{"formula": "CsAlCl4", "sg": "Pnma", "xc": "r²SCAN+rVV10", "⟨V_Bader⟩(Cs) [Å³]": 38.4, "⟨V_Bader⟩(Al) [Å³]": 4.5, "⟨V_Bader⟩(Cl) [Å³]": 35.7}
{"formula": "Y2ScHf3N6", "sg": "C2/m", "xc": "r2SCAN", "ΔH_f [eV per atom]": -2.00}
{"formula": "AgCd2GaSe2S2", "sg": "Pm", "xc": "r²SCAN+rVV10", "crystallographic density D_x [g/cm^3]": 5.18}
{"formula": "Ba3BN3", "sg": "P4/mmm", "xc": "r2SCAN", "hydrostatic pressure coefficient of the energy gap [meV/GPa]": -41.3, "calculated slope of E_g versus the natural logarithm of volume [eV]": 2.50, "calculated volume deformation potential of the minimum direct band gap [eV]": 2.46, "bulk modulus under hydrostatic loading [GPa]": 60.7}
{"formula": "CaPdPtGa5", "sg": "Imm2", "xc": "r2SCAN", "bulk elastic modulus [GPa]": 90}
{"formula": "In7Ga", "sg": "Fm-3m", "xc": "r2SCAN", "L* value": 96, "CIELAB red-green coordinate a*": 1, "CIELAB yellow-blue coordinate b*": -1, "CIE 1976 a,b chroma": 1}
{"formula": "CsKSn2Sb2", "sg": "P3m1", "xc": "r²SCAN+rVV10", "NN Sn–Sb separation [Å]": 2.91, "NN K–Sb separation [Å]": 3.53, "NN Cs–Sb separation [Å]": 3.77}
{"formula": "Y2Pt3AuGe4", "sg": "P-4m2", "xc": "r2SCAN", "imaginary part of the interband dielectric function at 0.5 eV": 39, "imaginary part of the interband dielectric function at 0.75 eV": 26, "imaginary part of the interband dielectric function at 1 eV": 24, "imaginary part of the interband dielectric function at 1.25 eV": 21, "imaginary part of the interband dielectric function at 1.5 eV": 17, "imaginary part of the interband dielectric function at 2 eV": 12}
{"formula": "double perovskite LiLa2NbO6", "xc": "r2SCAN", "modulus of the lanthanum nuclear quadrupole coupling e²Qq/h [MHz]": 57.0, "frequency of the uppermost La NQR line [MHz]": 12.1, "V_zz(Nb) [×10²¹ V/m²]": -1.57, "EFG asymmetry parameter η at the Nb site": 0.94, "modulus of the niobium nuclear quadrupole coupling e²Qq/h [MHz]": 12.1, "frequency of the uppermost Nb NQR line [MHz]": 1.87}
{"formula": "Sr3PoO6", "sg": "P2_1/c", "xc": "r2SCAN", "⟨V_Bader⟩(Sr) [Å³]": 17.0, "⟨V_Bader⟩(Po) [Å³]": 11.6, "⟨V_Bader⟩(O) [Å³]": 15.8}
{"formula": "Cr2GeVTe6", "sg": "R3", "xc": "r²SCAN+rVV10", "crystallographic density D_x [g/cm^3]": 6.35}
{"formula": "CaPb2P2", "sg": "P6_3/mmc", "xc": "r²SCAN with spin–orbit coupling", "spin splitting of the valence band [meV]": 0.00, "α (VB spin splitting) [eV Å]": 0.00, "CB spin splitting [meV]": 0.00, "spin-splitting strength α in the conduction band [eV Å]": 0.00}
{"formula": "BiNpO4(OH)2", "sg": "P-1", "xc": "r²SCAN shifted to the HSE06 gap with spin–orbit coupling", "calculated absorption onset relative to the band gap [eV]": 0.09, "direct optical absorption onset E_onset at 10 μm⁻¹ [eV]": 3.14, "α_dir(589 nm) [per μm]": 0.00, "ideal PCE at 0.5 μm absorber thickness (direct transitions only) [%]": 14.3}
{"formula": "Sc4Co3Pd", "sg": "P4/mmm", "xc": "r2SCAN", "imaginary part of the interband dielectric function at 0.5 eV": 12, "imaginary part of the interband dielectric function at 0.75 eV": 16, "imaginary part of the interband dielectric function at 1 eV": 22, "imaginary part of the interband dielectric function at 1.25 eV": 23, "imaginary part of the interband dielectric function at 1.5 eV": 17, "imaginary part of the interband dielectric function at 2 eV": 13}
{"formula": "Sc2ZnAs", "sg": "Amm2", "xc": "r2SCAN", "mean Bader charge on scandium atoms [e]": 1.48, "mean Bader charge on zinc atoms [e]": -1.20, "mean Bader charge on arsenic atoms [e]": -1.76}
{"formula": "Mg2Ir5SiB2", "sg": "P4/mbm", "xc": "r2SCAN", "plasma frequency ω_p [eV]": 3.92, "rms electron group velocity at E_F [×10⁵ m/s]": 7.84, "λ × ρ_0 [×10⁻¹⁶ Ω m²]": 26.7, "ω_p,min [eV]": 3.20, "largest principal plasma frequency [eV]": 5.05, "ρ_0λ along the best axis [×10⁻¹⁶ Ω m²]": 16.7}